A N_{O} center (site 2 of 5) in monoclinic GeSiO₄ (space group C2) (1/24 substitution) was studied in PBE (remark: doubtful), where its calculated gap between the highest occupied and lowest unoccupied levels equals 1.168 eV.

A Bi_{Te} center (next to 3 Ge) in a sheet of GeSb₂SeTe₃ (1/12 substitution) was studied in LDA, where its calculated gap between the highest occupied and lowest unoccupied levels equals 0.000 eV.

An As_{Si} center in cubic Si₃Ge₅ (space group P4̄3m) (1/12 substitution) was studied in PBE, where its calculated gap between the highest occupied and lowest unoccupied levels equals 0.000 eV.

Within HSE06, a B_{C} center (site 2 of 3) in hexagonal tin monocarbide (SnC) (space group P6₃mc) (1/24 substitution) is found to have a calculated gap between the highest occupied and lowest unoccupied levels of 0.000 eV.

A Te_{Cd}× center in wurtzite cadmium(II) telluride (supercell size: 36 atoms) was studied in HSE06, where its calculated gap between the highest occupied and lowest unoccupied levels equals 1.339 eV.

Within PBEsol, monoclinic Sn₄Pb₂S₃Se₃ (space group Pm) (remark: doubtful: the k-points may have missed a band edge, or a crossing of bands) is found to have a calculated gap between the highest occupied and lowest unoccupied levels of 0.059 eV.

Within GFN1-xTB (tight binding), a Liᵢ× center in monoclinic Ge₇Si₃ (space group Cm) (supercell size: 30 atoms) is found to have a calculated gap between the highest occupied and lowest unoccupied levels of 0.000 eV.

A V_{Sn}× center in tetragonal SnSi₂Ge₃ (space group I4̄m2) (supercell size: 30 atoms) was studied in PBE, where its calculated gap between the highest occupied and lowest unoccupied levels equals 0.000 eV.

Within PBE, a Hᵢ× center in graphite (carbon) (space group P6₃/mmc) (supercell size: 36 atoms) (remark: doubtful: the moment doesn't fit the electron count, so bands are partly filled on this k-mesh) is found to have a calculated gap between the highest occupied and lowest unoccupied levels of 0.000 eV.

An O_{F} center (site 4 of 4) in orthorhombic Al₂GaF₉ (space group Cmmm) (1/18 substitution) was studied in HSE06@PBE, where its calculated gap between the highest occupied and lowest unoccupied levels equals 3.673 eV, its total spin magnetic moment of the cell equals 1 μ_B and its highest spin magnetic moment among all atomic sites equals 0.507 μ_B.

A neutral Ta vacancy (site 2 of 2) in CaZrTa2O8 (space group C2) (24-atom cell) was studied in PBEsol, where its calculated gap between the highest occupied and lowest unoccupied levels equals 0.000 eV.

A N_{O} center in rhombohedral barium metatitanate (16.7% N doping) was studied in HSE03, where its calculated gap between the highest occupied and lowest unoccupied levels equals 0.385 eV, its total spin magnetic moment of the cell equals 1 μ_B and its highest spin magnetic moment among all atomic sites equals 0.568 μ_B.

Within LDA, a P_{S} center (next to 1 Hf and 2 Sn) in orthorhombic SnHfS₄ (space group Imma) (1/16 substitution) is found to have a calculated gap between the highest occupied and lowest unoccupied levels of 0.073 eV.

An Au_{Ge} center (site 1 of 2) in monoclinic SnGe₂SeTe₂ (space group Cm) (1/8 substitution) was studied in PBEsol, where its calculated gap between the highest occupied and lowest unoccupied levels equals 0.000 eV.

A V_{Sn}× center (site 1 of 3) in monoclinic Sn₃Si₇ (space group Cm) (supercell size: 30 atoms) was studied in HSE06 (remark: doubtful: the moment doesn't fit the electron count, so bands are partly filled on this k-mesh), where its calculated gap between the highest occupied and lowest unoccupied levels equals 0.000 eV, its total spin magnetic moment of the cell equals 1 μ_B and its highest spin magnetic moment among all atomic sites equals 0.159 μ_B.

Within HSE06, a N_{S} center in trigonal Sn₂SSe₃ (space group P3m1) (1/4 substitution) is found to have a calculated gap between the highest occupied and lowest unoccupied levels of 0.366 eV, a total spin magnetic moment of the cell of 1 μ_B and a highest spin magnetic moment among all atomic sites of 0.535 μ_B.